Calculated properties

| Crystal | Space group | Functional | Result |
|---|---|---|---|
| Ga2GePo | I-42d | r2SCAN+rVV10 | Ge 4p PDOS per atom integrated over occupied states 2.9; occupied Ge 4p band center relative to the Fermi level -3.00 eV; Po 6p PDOS per atom integrated over occupied states 4.0; occupied Po 6p band center relative to the Fermi level -3.13 eV |
| tetragonal Cs2CuHgCl6 (cesium copper mercury chloride) | #139 | r2SCAN+U+rVV10 | Cs 5p PDOS per atom integrated over occupied states 6.0; centroid of the occupied Cs 5p PDOS (E_VBM = 0) -6.46 eV; Cu 3d PDOS per atom integrated over occupied states 9.4; centroid of the occupied Cu 3d PDOS (E_VBM = 0) -3.41 eV; Hg 5d PDOS per atom integrated over occupied states 9.9; centroid of the occupied Hg 5d PDOS (E_VBM = 0) -5.94 eV |
| orthorhombic C18H10FeN6Pd | #58 | r2SCAN+rVV10 | Fe 3d PDOS per atom integrated over occupied states 6.5; centroid of the occupied Fe 3d PDOS (E_VBM = 0) -1.02 eV; Pd 4d PDOS per atom integrated over occupied states 8.8; centroid of the occupied Pd 4d PDOS (E_VBM = 0) -3.64 eV; C 2p PDOS per atom integrated over occupied states 2.6; centroid of the occupied C 2p PDOS (E_VBM = 0) -5.13 eV |
| monoclinic Cs2AcNpSe4 (cesium actinium neptunium selenide) | #10 | r2SCAN+rVV10 | Np 5f PDOS per atom integrated over occupied states 4.2; centroid of the occupied Np 5f PDOS (E_VBM = 0) -0.69 eV; Se 4p PDOS per atom integrated over occupied states 4.8; centroid of the occupied Se 4p PDOS (E_VBM = 0) -2.57 eV |
| defect stannite In2Se4Zn | - | r2SCAN+rVV10 | Zn 3d PDOS per atom integrated over occupied states 10; centroid of the occupied Zn 3d PDOS (E_VBM = 0) -6.29 eV; In 5s PDOS per atom integrated over occupied states 1.0; centroid of the occupied In 5s PDOS (E_VBM = 0) -5.87 eV; In 5p PDOS per atom integrated over occupied states 1.6; Se 4p PDOS per atom integrated over occupied states 4.7 |
| orthorhombic YAuZn2 intermetallic | #63 | DFT-r2SCAN | Y 4d PDOS per atom integrated over occupied states 2.5; occupied Y 4d band center relative to the Fermi level -2.36 eV; Au 5d PDOS per atom integrated over occupied states 9.6; occupied Au 5d band center relative to the Fermi level -5.11 eV; Zn 3d PDOS per atom integrated over occupied states 10; occupied Zn 3d band center relative to the Fermi level -7.41 eV |
| tetragonal Sc2ZnGa9 intermetallic | #123 | DFT-r2SCAN | Sc 3d PDOS per atom integrated over occupied states 2.1; occupied Sc 3d band center relative to the Fermi level -2.33 eV; Zn 3d PDOS per atom integrated over occupied states 10; occupied Zn 3d band center relative to the Fermi level -7.97 eV; Ga 4s PDOS per atom integrated over occupied states 1.2; occupied Ga 4s band center relative to the Fermi level -6.19 eV |
| monoclinic Tl3Mn2CrSe6 (thallium manganese chromium selenide) | #12 | DFT-r2SCAN | Tl 6s PDOS per atom integrated over occupied states 1.8; occupied Tl 6s band center relative to the Fermi level -5.13 eV; Tl 6p PDOS per atom integrated over occupied states 1.1; Mn 3d PDOS per atom integrated over occupied states 5.3; occupied Mn 3d band center relative to the Fermi level -3.41 eV; Cr 3d PDOS per atom integrated over occupied states 4.7 |
| La3SbP2 | Immm | r2SCAN+rVV10 | La 5d PDOS per atom integrated over occupied states 1.9; La 4f PDOS per atom integrated over occupied states 0.2; occupied La 4f band center relative to the Fermi level -1.21 eV; Sb 5s PDOS per atom integrated over occupied states 1.5; occupied Sb 5s band center relative to the Fermi level -8.30 eV; Sb 5p PDOS per atom integrated over occupied states 3.8 |
| cubic ordered BaMg0.5Zn0.5 | #225 | DFT-r2SCAN | Ba 5p PDOS per atom integrated over occupied states 6.0; occupied Ba 5p band center relative to the Fermi level -14.19 eV; Zn 3d PDOS per atom integrated over occupied states 10; occupied Zn 3d band center relative to the Fermi level -7.10 eV |
| orthorhombic As2NV4 | #55 | DFT-r2SCAN | V 3d PDOS per atom integrated over occupied states 3.9; occupied V 3d band center relative to the Fermi level -2.26 eV; As 4s PDOS per atom integrated over occupied states 1.6; occupied As 4s band center relative to the Fermi level -12.41 eV; As 4p PDOS per atom integrated over occupied states 3.6; occupied As 4p band center relative to the Fermi level -4.60 eV |
| monoclinic K2O12P4Zn | #9 | DFT-r2SCAN | K 3p PDOS per atom integrated over occupied states 6.0; centroid of the occupied K 3p PDOS (E_VBM = 0) -10.58 eV; Zn 3d PDOS per atom integrated over occupied states 10; centroid of the occupied Zn 3d PDOS (E_VBM = 0) -3.26 eV; P 3p PDOS per atom integrated over occupied states 1.1; centroid of the occupied P 3p PDOS (E_VBM = 0) -5.59 eV |